Formula	Space group	System	Functional	Remark	Result
As$_2$In$_5$Sb$_3$	No. 8	(010) facet, film thickness 6.7 Å	r²SCAN	-	E$_{surf}$ 0.50 J/m2
Al$_4$Co$_2$PtRu	-	film with its surfaces parallel to the (11$\bar{2}$0) planes, ~8 Å thick ({110} of the parent cubic lattice), outermost Al replaced by Ge	PBEsol	-	mean distance to the closest neighbouring atom 2.482 Å; separation of the outermost nuclei along the surface normal 6.693 Å; nearest-neighbour distance from a substitution site to the rest of the slab 2.507 Å
BaCaPd$_{10}$	No. 47	neutral palladium vacancy (site 3 of 5), 24-atom supercell, referenced to the pure elements	r²SCAN	-	E$_{form}$ 0.96 eV
O$_6$Ra$_2$TaTl	No. 225	(110) facet, film thickness 9.0 Å	r²SCAN	-	valence band maximum below the vacuum level 5.67 eV
WIrRh	P21/m	(010) surface, 10.8 Å film	r²SCAN+SOC	-	mean density of states in a window of roughly ±0.2 eV centred on E$_F$ 0.932 states/eV per atom
V4AuSiC2	P-6m2	(11-20) surface, 7.3 Å film	r²SCAN	-	mean distance to the closest neighbouring atom 2.116 Å; height difference between the highest and lowest nuclei in the film 6.108 Å; minimum atomic pair distance r$_{min}$ 1.882 Å
Ag$_2$AlBaSe$_4$	No. 23	-	r²SCAN	-	mean density of states in a window of roughly ±0.2 eV centred on E$_F$ 0.354 states/eV per atom
RbAlS2	Ama2	-	r²SCAN	-	formation enthalpy -1.51 eV atom⁻¹
AuBa$_2$BrS$_2$	No. 166	-	evGW0@r²SCAN	-	calculated band gap 4.04 eV
Al$_5$As$_4$GaSb$_2$	No. 156	neutral antimony vacancy (site 1 of 2), 48-atom supercell	SCAN+rVV10	doubtful	M$_{tot}$ per cell 1 μB; largest single-site spin moment (m$_{max}$) 0.079 μB
GaGeLaZn$_2$	No. 129	neutral gallium vacancy, 40-atom supercell	r²SCAN	-	mean density of states in a window of roughly ±0.4 eV centred on E$_F$ 0.245 states/eV per atom
Ag$_3$Al$_2$Au$_3$	No. 189	(10$\bar{1}$0) facet, film thickness 12.5 Å	HSE06	doubtful: it includes the strain energy of another functional's geometry	E$_{surf}$ 1.14 J/m2
BiScTe$_3$	-	neutral scandium vacancy in a sheet, 35-atom supercell, referenced to the pure elements	r²SCAN	-	E$_{form}$ 5.59 eV
Ag$_2$K$_2$Te$_4$Zr	No. 21	zirconium-site vanadium, 1/4 substitution	PBEsol	-	M$_{tot}$ per cell 1 μB; largest single-site spin moment (m$_{max}$) 1.112 μB
NiRhVZn	No. 99	(110) facet, film thickness 7.7 Å	r²SCAN	-	E$_{vac}$ − E$_F$ 4.83 eV
Mo$_4$N$_5$Ta	No. 38	neutral nitrogen self-interstitial, 50-atom supercell	vdW-DF3-opt2	-	mean density of states in a window of roughly ±0.4 eV centred on E$_F$ 0.474 states/eV per atom
Al$_4$As$_5$Ga$_2$Sb	No. 146	-	CAM-B3LYP	-	calculated largest energy gap near the Fermi level 3.980 eV; calculated highest occupied to lowest unoccupied eigenvalue gap 3.980 eV
K2TaNbO6	Cm	Mo substituting for Ta, 1 in 4	r²SCAN	-	a 5.651 Å; b lattice parameter 5.647 Å; unit cell dimension c 7.968 Å; avg. dopant–NN distance (6 neighbors) 1.962 Å; per-atom volume change ΔV/V$_0$ -1.068 %
CrP	-	(100) film, about 9 Å thick, with V for the outermost Cr	r²SCAN	doubtful	calculated band gap 0.00 eV
CsZnAs	C2/m	(010) surface, 8.3 Å film	HSE06	-	mean distance to the closest neighbouring atom 2.686 Å; height difference between the highest and lowest nuclei in the film 7.768 Å; minimum atomic pair distance r$_{min}$ 2.283 Å
NpSb$_4$Y$_3$	No. 221	-	HSE06	-	mean density of states in a window of roughly ±0.4 eV centred on E$_F$ 0.457 states/eV per atom; spin polarization around the Fermi energy 72.61 %; largest single-site spin moment (m$_{max}$) 3.569 μB; E$_{mix}$ (ref. NpSb and YSb, both Fm$\bar{3}$m) 3.895 meV/atom
In$_2$Pt$_9$Zn	No. 123	platinum-site gold (site 1 of 4), 1/18 substitution	WC	-	mean density of states in a window of roughly ±0.4 eV centred on E$_F$ 0.700 states/eV per atom
Ga$_4$Pd$_3$Y	No. 123	gallium-site zinc, 1/16 substitution	r²SCAN	-	mean density of states in a window of roughly ±0.4 eV centred on E$_F$ 0.454 states/eV per atom
SSc$_5$Se$_4$	No. 71	-	PET-MAD-S 1.6 (machine-learned potential)	-	wavenumber of the lowest-lying optical phonon at the Brillouin zone centre (negative if imaginary) 70.51 1/cm
IrW	No. 123	-	r²SCAN	-	calculated band gap 0.00 eV
Pt$_2$Se$_3$TaTe$_3$	No. 8	-	OFR2	-	mean density of states in a window of roughly ±0.2 eV centred on E$_F$ 0.479 states/eV per atom
HfZrTi2N4	P4mm	(110) surface, 6.6 Å film	r²SCAN+rVV10	-	mean density of states in a window of roughly ±0.2 eV centred on E$_F$ 0.349 states/eV per atom
Pt$_3$SeTe$_5$	No. 157	(10$\bar{1}$0) facet, film thickness 12.1 Å	r²SCAN	-	E$_{surf}$ 0.82 J/m2
Cs2Sr2AsSb	P4mm	neutral Sr-on-Cs antisite (14-fold site), 24-atom cell	mBEEF	-	largest single-site spin moment (m$_{max}$) 0.029 μB
Au$_8$Ga$_2$Sb	No. 12	-	MACE-MPA-0 (machine-learned potential)	-	Voigt–Reuss–Hill shear modulus 5.16 GPa; Hill-averaged Young's modulus 15.20 GPa; VRH Poisson's ratio 0.472; longitudinal acoustic velocity (polycrystalline average) 2.591 km s⁻¹; aggregate shear-wave velocity V$_S$ 0.591 km s⁻¹; Debye temperature Θ$_D$ from the average sound velocity 75.64 K
Cs$_2$HSbSn	No. 2	neutral cesium vacancy (15-fold site), 30-atom supercell, referenced to the pure elements	r²SCAN	-	E$_{form}$ 1.87 eV
CoNi$_2$Sn$_4$	No. 12	(110) facet, film thickness 3.8 Å	PBEsol	-	E$_{surf}$ 1.29 J/m2